DFT results

* cubic wolfram (Im-3m), substrate-free layer, 0.48 nm thick, parallel to the (100) plane, 3 monolayers, 300 K, transport along [001]: PBEsol on rescaled r2SCAN geometries (remark: not checked against measurements; functionals differ widely on its moments) ballistic conductance per width 12.5 G₀/nm, ballistic conductance per cross-sectional area 2.04 ×10¹⁵ S/m², ratio to the bulk's ballistic conductance per area 2.06, ratio to the bulk's conductivity (at the same constant relaxation time) 1.30, share of the ballistic conductance in the majority spin channel 51 %
* cubic iridium (Fm-3m), substrate-free layer, 0.77 nm thick, parallel to the (100) plane, thickness: 4 atomic layers, top-side adsorbate: ordered N at 6.7 atoms/nm², temperature: 300 K, transport direction: [011]: PBEsol + non-self-consistent spin-orbit coupling on rescaled r2SCAN geometries (remark: not checked against measurements) ballistic conductance per width (Fermi level shifted by -0.2 eV) 12.4 G₀/nm, ballistic conductance per width (Fermi level shifted by -0.1 eV) 12.8 G₀/nm, ballistic conductance per width (Fermi level shifted by +0.1 eV) 11.1 G₀/nm, ballistic conductance per width (Fermi level shifted by +0.2 eV) 11.1 G₀/nm
* cubic cobalt monosilicide (P213), substrate-free layer, 1.1 nm thick, parallel to the (100) plane, 20-atomic-layer slab, both sides Co/Si-terminated and cleaved 0.87 Å above the next Co/Si plane, top side covered by an ordered H overlayer (5.2 atoms nm⁻²), at 300 K, current parallel to the less conductive in-plane <100> axis: RPBE on rescaled r2SCAN geometries (remark: not checked against measurements; functionals differ widely on its moments) ballistic conductance per width (Fermi level shifted by -0.2 eV) 3.30 G₀/nm, ballistic conductance per width (Fermi level shifted by -0.1 eV) 2.92 G₀/nm, ballistic conductance per width (Fermi level shifted by +0.1 eV) 3.58 G₀/nm, ballistic conductance per width (Fermi level shifted by +0.2 eV) 3.29 G₀/nm
* tetragonal dimolybdenum nitride (I41/amd), substrate-free layer, 0.43 nm thick, parallel to the (100) plane, 2 monolayers, 300 K, transport along [001]: PBEsol on rescaled r2SCAN geometries (remark: not checked against measurements) ballistic conductance per width 5.22 G₀/nm, ballistic conductance per cross-sectional area 0.957 ×10¹⁵ S/m², ratio to the bulk's ballistic conductance per area 1.07, ratio to the bulk's conductivity (at the same constant relaxation time) 0.827